{"compound": "sinoite (N₂OSi₂)", "system": "substitutional Cr impurity at the Si site", "method": "DFT-HSE06", "distance from the Cr atom to its nearest neighbour, O (charge -2) [Å]": 1.90, "displacement of the Cr atom from the lattice site (charge -2) [Å]": 0.32, "distance from the Cr atom to its nearest neighbour, O (charge -4) [Å]": 2.02, "displacement of the Cr atom from the lattice site (charge -4) [Å]": 0.60}
{"compound": "monoclinic HfO2", "space_group": "P21/c", "system": "Cr on Hf's site", "method": "DFT-HSE06", "distance from the Cr atom to its nearest neighbour, O (charge +2) [Å]": 1.62, "displacement of the Cr atom from the lattice site (charge +2) [Å]": 0.25, "distance from the Cr atom to its nearest neighbour, O (charge +1) [Å]": 1.63, "displacement of the Cr atom from the lattice site (charge +1) [Å]": 0.28, "distance from the Cr atom to its nearest neighbour, O (charge 0) [Å]": 1.79, "displacement of the Cr atom from the lattice site (charge 0) [Å]": 0.27}
{"compound": "monoclinic HfO₄Zr", "space_group": "P2₁", "system": "substitutional Cr impurity at the Zr site, ordered alloy", "method": "DFT-HSE06", "remark": "this charge state isn't settled", "distance from the Cr atom to its nearest neighbour, O (charge -1) [Å]": 1.95, "displacement of the Cr atom from the lattice site (charge -1) [Å]": 0.30, "distance from the Cr atom to its nearest neighbour, O (charge -2) [Å]": 2.04, "displacement of the Cr atom from the lattice site (charge -2) [Å]": 0.20, "distance from the Cr atom to its nearest neighbour, O (charge -4) [Å]": 1.97, "displacement of the Cr atom from the lattice site (charge -4) [Å]": 0.86}
{"compound": "paratellurite (O₂Te)", "system": "substitutional Cr impurity at the Te site", "method": "DFT-r2SCAN", "distance from the Cr atom to its nearest neighbour, O (charge +2) [Å]": 1.56, "displacement of the Cr atom from the lattice site (charge +2) [Å]": 0.44, "distance from the Cr atom to its nearest neighbour, O (charge +1) [Å]": 1.65, "displacement of the Cr atom from the lattice site (charge +1) [Å]": 0.39, "distance from the Cr atom to its nearest neighbour, O (charge 0) [Å]": 1.66, "displacement of the Cr atom from the lattice site (charge 0) [Å]": 0.36}
{"compound": "Al₂MgO₄ spinel", "space_group": "Fd-3m", "system": "substitutional Cr impurity at the Mg site", "method": "DFT-r2SCAN", "distance from the Cr atom to its nearest neighbour, O (charge 0) [Å]": 1.98, "displacement of the Cr atom from the lattice site (charge 0) [Å]": 0.01, "distance from the Cr atom to its nearest neighbour, O (charge -1) [Å]": 2.06, "displacement of the Cr atom from the lattice site (charge -1) [Å]": 0.03}
{"compound": "OZn", "system": "substitutional Cr impurity at the Zn site", "method": "DFT-r2SCAN", "distance from the Cr atom to its nearest neighbour, O (charge +2) [Å]": 1.79, "displacement of the Cr atom from the lattice site (charge +2) [Å]": 0.02, "distance from the Cr atom to its nearest neighbour, O (charge +1) [Å]": 1.89, "displacement of the Cr atom from the lattice site (charge +1) [Å]": 0.08}